## rhombohedral AlCuAg2Sc4 (space group R-3m, #166)
DFT-r2SCAN results
bulk elastic modulus: 88 GPa